crystal	space group	case	method	remark	result
equilibrium [RuF3(H2O)3](aq) + F⁻(aq) ⇌ [RuF4(H2O)2]⁻(aq) + H2O	-	-	PBE0-D3(BJ)/SMD//B3LYP-D4 with 12 explicit outer waters	the same calculation in ωB97M-V/SMD missed its lab check; the method's mean absolute error on like measurements is 2.2 log units	decadic logarithm of the complexation constant at 25 °C -1.3
clean amorphous InGaZnO4 surface	-	etch step SF4(g) → F (on 1 Ga) + SF3 (on 1 O) (SF4 breaking its S-F bond), simulation cell of 1.16 nm²	HSE06-D3(BJ)//r2SCAN+rVV10	one patch of a glass that a learned potential made	calculated band gap of the thin slab before the reaction step, including surface states 2.98 eV; pre-reaction highest occupied energy level of the slab with respect to vacuum -8.02 eV; position of the slab's lowest empty level prior to reaction, with the vacuum level set to zero -5.04 eV; calculated energy gap Eg of the thin slab with its surface states after reaction, before product desorption 3.08 eV
amorphous In-Zn oxide (In:Zn = 1:1)	-	O atom (bonded to 2 In and 2 Zn; 3.03 Å from the defect) at an O vacancy (charge +2; the missing O was bonded to 2 In and 1 Zn; nearest metals In at 2.1 Å, Zn at 2.2 Å, In at 2.3 Å, Zn at 2.9 Å and In at 2.9 Å)	LAK on r2SCAN geometries	such values missed their lab check; a learned potential made the glass	¹⁷O quadrupolar coupling constant C_Q -3.06 MHz
β-Ga2O3	C2/m	Ge on Ga's site next to a vacancy of Ga, charge 0, spin 1, on the Ga site with 4 O at a mean 1.84 Å and the Ga site with 4 O at a mean 1.84 Å, about C2h symmetry, nucleus: Ga with 4 O at 1.83 to 1.86 Å, 4.28 Å from the atom with the most spin, mean of 2 alike	DD-PBE0 on HSE06 geometries	the isotropic part lacks core polarization	isotropic hf interaction constant a of ⁶⁹Ga -1.90 MHz; ⁶⁹Ga anisotropic hyperfine parameter b (A∥ = a + 2b) 0.16 MHz
silanol-terminated SiO2 (α-cristobalite, (101) face) with 4.9 single ≡Si–OH sites per nm²	-	N atom (in C10H24N3W; bonded to C and W; one of 2 alike) of the adsorbed product of the step O-H* + W(NtBu)2(NMe2)2 → O-W(NtBu)2(NMe2)* + HNMe2, θ = 0.61 nm⁻²	PBEsol ΔSCF on r2SCAN+rVV10 geometries	its lab check passed, but had no case like this; the product may have lower forms	N 1s core-electron binding energy (CEBE) from the adsorbate-free substrate's vacuum level on a scale anchored to one measured line 402.81 eV
clean (0001) surface of ruthenium	-	reaction aniline → NHPh* + H* (by N-H scission), A = 1.01 nm² per cell	r2SCAN+rVV10	-	transition-state Bader charge of the reacting N atom -1.12 e; transition-state Bader charge of the reacting H atom 0.10 e
AcBbA BcCaB structure of bilayer α-In2Se3 with octahedral sides out and tetrahedral sides in	-	compressed along the stacking direction at 4 GPa, stacking written bottom first, anions in caps	HSE06 on r2SCAN+rVV10 geometries	not checked against measurements; a layer's own planes slip at some shifts, so it may keep its form only by symmetry	Ev relative to the top-surface vacuum level (maximum at k = 0.33 × ΓM from Γ) -7.030 eV; share of the VBM partial charge density in layer 1 from the bottom 42 %; share of the VBM partial charge density in layer 2 from the bottom 57 %; E_CBM at Γ w.r.t. the vacuum above the top surface -5.729 eV; proportion of the conduction-band-edge state localised in layer 1 from the bottom 46 %; proportion of the conduction-band-edge state localised in layer 2 from the bottom 54 %
Si	Fd-3m	cleavage through a sheet of interstitial H in the (111) plane, 3.9 H per nm² or 1 per 2 primitive cells of the plane, neutral cell, cut between atomic planes 2.36 Å apart	HSE06 on r2SCAN geometries	not checked against measurements; may depend on the slab's thickness; less certain, as the guest may lift the face's reconstruction	segregation energy per H atom from the bulk to the relaxed fracture surface (negative for an embrittler) -2.83 eV; change in relaxed work of separation ΔW_sep/W_sep,0 relative to the pure crystal -57.7 %; ideal work of separation to form two relaxed surfaces 1.293 J m⁻²
β-silicon nitride	-	manganese incorporated on the silicon sublattice, charge -1, spin 2, about Cs symmetry, nucleus: Si with 4 N at 1.67 to 1.75 Å, 3.08 Å from the atom with the most spin, mean of 4 alike	DFT-HSE06	the isotropic part lacks core polarization	isotropic ²⁹Si hyperfine parameter A_iso -4.34 MHz; axial component b of the ²⁹Si hyperfine tensor (A∥ = a + 2b) -0.56 MHz
vacuum-separated HfO2 (011) slab containing 8 cation planes and constructed from the non-centrosymmetric orthorhombic structure (space group Pca2_1)	-	Ps along c, 1 × (OH⁻ on the + face, H⁺ on the − face) adsorbed per cell of area 37 Å²	r2SCAN+rVV10	not checked against measurements; sensitive to the arrangement of H; the k-mesh can miss a band edge	ionization energy at the positive polar face 6.96 eV; IE of the P⁻ face 5.64 eV; EA (positive polar face) 2.89 eV; EA (negative polar face) 1.57 eV; calculated VBM–CBM gap (counting any surface states) 4.07 eV
α-aluminum oxide	No. 167	iridium incorporated on the aluminum sublattice, net spin moment: 1 μB for charge -1, 2 μB for charge -2	HISS	one charge is never the lowest (negative U); the spin is unsure; from an extrapolated curve; such values missed their lab check	energy released on relaxing charge state -1 from the equilibrium geometry of charge state -2 to its own 1.98 eV; Huang–Rhys factor in charge state -1, starting from the geometry of charge state -2 42
gas-phase dissociative electron attachment e⁻ + YEtCl2 → YEtCl + Cl⁻	-	-	B2GP-PLYP-D3(BJ)//ωB97X-D3(BJ)	not checked against measurements	Eth (thermochemical, 0 K) 1.97 eV
clean Ge(001)-2x1	-	neutral As atom on Ge's site, A = 1.28 nm² per surface cell	RPBE//r2SCAN+rVV10	r2SCAN+rVV10 missed its lab check	segregation energy from the ninth to the sixth atomic layer, negative if favourable -0.13 eV
gaseous B(CF3)	-	name: (trifluoromethyl)boron	PBE0-D3(BJ)//ωB97X-D3(BJ)	not checked against measurements	vertical EA 1.01 eV; adiabatic electron affinity 1.21 eV; VDE of the anion 1.42 eV
wurtzite MgO with 3 Be for Mg in 16 formula units	-	most favorable arrangement found, no external stress	r2SCAN+rVV10	not checked against measurements; the wurtzite cell's phonons weren't tested	energy relative to the rock-salt phase 46.6 meV per formula unit
H_Cu defect 1.0 Å beneath the Al-terminated (001) surface of θ-CuAl2	-	H sits at the side of the vacancy, whose formation is included	r2SCAN+rVV10 on rescaled rev-vdW-DF2 geometries	the same calculation in rev-vdW-DF2 missed its lab check on pure metals	substitution energy (H taken from gaseous ½ H2, Cu returned to solid Cu) 1.13 eV; E_segr from a like site at 3.5 Å depth to this site (negative if exothermic) -0.42 eV
Pt	Fm-3m	C trapped at a vacancy	PBEsol on rescaled r2SCAN geometries	not checked against measurements; run without spin, though r2SCAN would give the crystal moments	log10 of the vacancy-to-host-atom ratio at which half of the carbon is trapped at 100 °C -6.3; log10 of the vacancy-to-host-atom ratio at which half of the carbon is trapped at 400 °C -3.8; log10 of the vacancy-to-host-atom ratio at which half of the carbon is trapped at 800 °C -2.7
amorphous MoO3 with 4.1 OH/nm² (model of the native oxide on Mo)	-	MoO2Cl2 adsorbed on a full inhibitor layer of 3-hexyne (bound by hexyne + H* → C6H11*; 2.7 per nm²), less one molecule per cell,, A = 1.46 nm² per cell	optB88-vdW//r2SCAN+rVV10	not checked against measurements; one patch of a glass that a learned potential made	ΔE_ads for the molecularly adsorbed state (negative = stable) -0.77 eV
NbI* + H* → Nb* + HI* on NbSi2 (10-12), Si-terminated surface	-	-	harmonic transition-state theory on rev-vdW-DF2	this method missed its lab check on barriers	log10 of the forward rate coefficient in s⁻¹ per surface site at 200 °C, for unit coverages of the reactants -13.1; log10 of the forward rate coefficient in s⁻¹ per surface site at 300 °C, for unit coverages of the reactants -8.5; log10 of the forward rate coefficient in s⁻¹ per surface site at 400 °C, for unit coverages of the reactants -5.2
aqueous conversion of [Hg(H2O)6]²⁺ (octahedral, singlet) to [Hg(H2O)5]²⁺ (trigonal bipyramidal, singlet)	-	equation balanced using liquid H2O	ωB97M-V/SMD//B3LYP-D4 with no outer waters	not checked against measurements	standard-state Gibbs free energy change (25 °C) 6.7 kJ/mol
[Cu(C4H13N3)(H2O)2]2+ (solvent: water)	-	square pyramidal, doublet, ligand bound by 3 amine N; ligand, in any protonation state: diethylenetriamine	ωB97M-V/SMD//B3LYP-D4 with no outer waters	-	lowest Wiberg bond order from Cu to the ligand's amine N 0.24; highest Wiberg bond order from Cu to the ligand's amine N 0.27; lowest Cu–O(H2O) WBI 0.07; highest Wiberg bond index (WBI) between Cu and a coordinated water molecule 0.15
a-Ga-Zn-O (cation ratio Ga:Zn = 1:1)	-	H atom (neighbours Ga at 1.64 Å (which has 3 O), Zn at 1.96 Å (3 O); nearest O at 2.82 and 2.84 Å) at an O vacancy holding one H (charge 0; as H on metal; the missing O was bonded to 2 Ga and 1 Zn; nearest metals Ga at 1.8 Å, Zn at 2.0 Å, Ga at 2.9 Å, Zn at 3.0 Å and Zn at 3.1 Å)	HSE06 on r2SCAN geometries	not checked against measurements; a learned potential made the glass; this form is never the stable one in HSE06	A_iso(¹H) 16.5 MHz; ¹H HFCC (smallest-magnitude principal component) 12.6 MHz; ¹H hyperfine coupling tensor principal component (intermediate in magnitude) 12.7 MHz; principal hyperfine parameter Aii of ¹H (largest in magnitude) 24.3 MHz
monoclinic (P21/c) HfO2 with N on 1.56% of the anion sites and F on 1.56% of the anion sites	-	Hf32O62NF cell at its equilibrium lattice parameters	DFT-HSE06	not checked against measurements	pseudocubic short-axis length 5.134 Å; second-longest pseudocubic lattice parameter 5.174 Å; maximum pseudocubic lattice parameter 5.307 Å
TiCp(NH)Cl3 adsorbed on N/Ti-terminated TiN(100)	-	-	rev-vdW-DF2	this method missed its lab check	formation energy w.r.t. Ti(s) + CH4(g) + HCl(g) + NH3(g) + H2(g) -1.87 eV